DFT results

1. CO adsorbed on the Pt(111)(2×2)-O surface with O in fcc hollows at 1/4 ML, associative (non-dissociative) adsorption at 0.94 nm⁻²: r2SCAN+rVV10 (remark: at best metastable, as a reacted form is lower in r2SCAN+rVV10; a bond of the surface opens) d_min(C_ads-Pt_surf) 2.07 angstrom, d_min(C_ads-O_surf) 1.28 angstrom, largest adsorption-induced change in C-O bond length 0.068 angstrom